First-principles data

Ba$_{2}$HfS$_{4}$ (P2$_{1}$/m) | r2SCAN+rVV10 shifted to the HSE06 gap | refractive index along the b axis at 589 nm: 2.27 | RI at 589 nm (7° from the c axis): 2.29 | refractive index at 589 nm for light polarized almost perpendicular to the bc plane: 2.31
Cd2AsCl2 (P21/c) | r2SCAN+rVV10 shifted to the HSE06 gap | refractive index along the b axis at 589 nm: 2.43 | refractive index at 589 nm normal to the bc plane: 2.45 | refractive index n in the crystallographic c direction at λ = 589 nm: 2.57
Li$_{3}$GaGeO$_{5}$ (Pna2$_{1}$) | r2SCAN shifted to the HSE06 gap | refractive index at 589 nm for light polarized along a: 1.71 | refractive index along the b axis at 589 nm: 1.70 | refractive index n in the crystallographic c direction at λ = 589 nm: 1.71
PtTeCl$_{2}$ (P$\bar{1}$) | r2SCAN+rVV10 shifted to the HSE06 gap | RI at 589 nm (23° from the c axis): 3.12 | RI at 589 nm (vibration direction 40° from b): 3.60 | index of refraction at 42° to the a-axis for a wavelength of 589 nm: 3.93
Rb$_{3}$Rh$_{2}$Br$_{9}$ (P6$_{3}$/mmc) | r2SCAN+rVV10 shifted to the HSE06 gap | refractive index for 589 nm light polarised normal to the c axis: 2.16 | refractive index n in the crystallographic c direction at λ = 589 nm: 2.20
NaScCl4 (Pbcn) | r2SCAN+rVV10 shifted to the HSE06 gap | refractive index at 589 nm for light polarized along a: 1.78 | refractive index along the b axis at 589 nm: 1.79 | refractive index n in the crystallographic c direction at λ = 589 nm: 1.78
Ca5FeSi6O18 (P-1) | r2SCAN+U shifted to the HSE06 gap | RI at 589 nm (vibration direction 39° from b): 1.67 | index of refraction at 5° to the a-axis for a wavelength of 589 nm: 1.68 | RI at 589 nm (53° from the c axis): 1.68
Cs$_{3}$Nb$_{2}$Cl$_{9}$ (P6$_{3}$/mmc) | r2SCAN+rVV10 shifted to the HSE06 gap | refractive index for 589 nm light polarised normal to the c axis: 1.87 | refractive index n in the crystallographic c direction at λ = 589 nm: 1.60
Al(SO$_{4}$)(OH) (C2/c) | r2SCAN shifted to the HSE06 gap | index of refraction at 9° to the a-axis for a wavelength of 589 nm: 1.61 | refractive index (589 nm, nearly ⊥ ab plane): 1.61 | refractive index along the b axis at 589 nm: 1.64
Al$_{2}$SiS (I$\bar{4}$2d) | r2SCAN shifted to the HSE06 gap | refractive index for 589 nm light polarised normal to the c axis: 3.29 | refractive index n in the crystallographic c direction at λ = 589 nm: 3.40
Rb$_{4}$Ce$_{3}$YS$_{8}$ (R$\bar{3}$m) | r2SCAN+rVV10 shifted to the HSE06 gap | refractive index for 589 nm light polarised normal to the c axis: 2.08 | refractive index n in the crystallographic c direction at λ = 589 nm: 1.98
K3Ba2UO6 (C2/m) | r2SCAN+U shifted to the HSE06 gap | RI (λ = 589 nm, ⊥ ab plane): 1.81 | refractive index at 589 nm for light polarized along a: 1.87 | refractive index along the b axis at 589 nm: 1.88
Rb$_{3}$TlRu$_{2}$O$_{8}$ (P$\bar{3}$m1) | r2SCAN shifted to the HSE06 gap | refractive index for 589 nm light polarised normal to the c axis: 2.13 | refractive index n in the crystallographic c direction at λ = 589 nm: 2.18
Na2Ba2BiSb (P-6m2) | r2SCAN+rVV10 shifted to the HSE06 gap | refractive index for 589 nm light polarised normal to the c axis: 3.77 | refractive index n in the crystallographic c direction at λ = 589 nm: 3.52
Ra$_{2}$Po$_{3}$ (P$\bar{1}$) | r2SCAN+rVV10 shifted to the HSE06 gap | RI at 589 nm (vibration direction 53° from b): 2.73 | RI at 589 nm (29° from the c axis): 2.73 | RI at 589 nm (vibration direction 50° from b): 2.74
Rb$_{2}$PdBr$_{2}$Cl$_{2}$ (Cmmm) | r2SCAN+rVV10 shifted to the HSE06 gap | refractive index at 589 nm for light polarized along a: 1.95 | refractive index along the b axis at 589 nm: 1.85 | refractive index n in the crystallographic c direction at λ = 589 nm: 1.64
Ba$_{2}$InBiO (P2$_{1}$/m) | r2SCAN+rVV10 shifted to the HSE06 gap | RI at 589 nm (39° from the c axis): 2.93 | index of refraction at 24° to the a-axis for a wavelength of 589 nm: 3.53 | refractive index along the b axis at 589 nm: 4.08
Y$_{3}$O$_{4}$Br (Cmcm) | r2SCAN shifted to the HSE06 gap | refractive index at 589 nm for light polarized along a: 1.95 | refractive index along the b axis at 589 nm: 1.94 | refractive index n in the crystallographic c direction at λ = 589 nm: 1.94
Cs2CaCd2Se4 (C2/m) | r2SCAN+rVV10 shifted to the HSE06 gap | RI at 589 nm (3° from the c axis): 2.32 | refractive index along the b axis at 589 nm: 2.36 | refractive index at 589 nm for light polarized almost perpendicular to the bc plane: 2.40
C$_{6}$H$_{12}$CaMnO$_{12}$ (C2/c) | r2SCAN+U+rVV10 shifted to the HSE06 gap | refractive index at 589 nm for light polarized along a: 1.51 | refractive index along the b axis at 589 nm: 1.62 | RI (λ = 589 nm, ⊥ ab plane): 1.68
BiWSbO$_{6}$ (C2) | r2SCAN shifted to the HSE06 gap | refractive index along the b axis at 589 nm: 2.32 | RI at 589 nm (13° from the c axis): 2.37 | index of refraction at 13° to the a-axis for a wavelength of 589 nm: 2.39
C$_{12}$H$_{11}$FeNO$_{5}$S (P$\bar{1}$) | r2SCAN+rVV10 shifted to the HSE06 gap | RI at 589 nm (vibration direction 33° from b): 1.82 | index of refraction at 19° to the a-axis for a wavelength of 589 nm: 1.91 | RI at 589 nm (24° from the c axis): 1.98
Na$_{3}$Tl$_{3}$CaBr$_{8}$ (R$\bar{3}$m) | r2SCAN+rVV10 shifted to the HSE06 gap | refractive index for 589 nm light polarised normal to the c axis: 1.92 | refractive index n in the crystallographic c direction at λ = 589 nm: 2.01
RbAuBr$_{2}$Cl (C2/m) | r2SCAN+rVV10 shifted to the HSE06 gap | refractive index along the b axis at 589 nm: 1.20 | refractive index n in the crystallographic c direction at λ = 589 nm: 1.52 | refractive index at 589 nm normal to the bc plane: 2.07
Sr$_{2}$InSe$_{4}$ (P$\bar{1}$) | r2SCAN+rVV10 shifted to the HSE06 gap | index of refraction at 589 nm for light polarized almost perpendicular to the ac-plane: 2.48 | RI at 589 nm (13° from the c axis): 2.62 | refractive index at 589 nm for light polarized almost perpendicular to the bc plane: 2.68
CsRbAuCl (R3m) | r2SCAN+rVV10 shifted to the HSE06 gap | refractive index for 589 nm light polarised normal to the c axis: 1.98 | refractive index n in the crystallographic c direction at λ = 589 nm: 1.94
Bi$_{2}$O(SeO$_{4}$)$_{2}$ (P$\bar{1}$) | r2SCAN shifted to the HSE06 gap | RI at 589 nm (vibration direction 36° from b): 2.01 | RI at 589 nm (53° from the c axis): 2.02 | index of refraction at 26° to the a-axis for a wavelength of 589 nm: 2.04
CsAuAl2Br8 (R-3) | r2SCAN+rVV10 shifted to the HSE06 gap | refractive index for 589 nm light polarised normal to the c axis: 1.92 | refractive index n in the crystallographic c direction at λ = 589 nm: 1.91
InUCl$_{5}$ (C2/c) | r2SCAN+U shifted to the HSE06 gap | RI at 589 nm (9° from the c axis): 1.80 | refractive index along the b axis at 589 nm: 1.88 | refractive index at 589 nm for light polarized almost perpendicular to the bc plane: 1.91
LaGaZrO$_{5}$ (C2/c) | r2SCAN shifted to the HSE06 gap | RI at 589 nm (27° from the c axis): 1.94 | index of refraction at 50° to the a-axis for a wavelength of 589 nm: 1.98 | refractive index along the b axis at 589 nm: 2.00
NaLiRuF$_{6}$ (C2/c) | r2SCAN shifted to the HSE06 gap | RI at 589 nm (15° from the c axis): 1.55 | index of refraction at 16° to the a-axis for a wavelength of 589 nm: 1.60 | RI at 589 nm (vibration direction 5° from b): 1.60
SnGe$_{3}$Te$_{4}$ (Pmn2$_{1}$) | r2SCAN+rVV10 shifted to the HSE06 gap | refractive index at 589 nm for light polarized along a: 2.86 | refractive index along the b axis at 589 nm: 5.54 | refractive index n in the crystallographic c direction at λ = 589 nm: 5.94